DFT results

r2SCAN+rVV10 run on α-cristobalite SiO2(101) surface with 4.9 single silanol groups per nm², band of the antisymmetric N-C stretch of CH3 bonded to N (mixed with the rock of CH3 bonded to N; the lower in wavenumber of 2 such; one mode per cell) at the reacting site after the step O-SiMe3* + ZrCp(NMe2)3 → O-Zr(C5H5)(NMe2)2* + SiMe3(NMe2) (earlier: SiMe3(NMe2) binds at O-H and loses NMe2 as HNMe2), lateral cell size 1.6 nm² (remark: not checked against measurements; the product may have lower forms) finished: infrared intensity (per cell, field normal to the surface) = 4.7 km/mol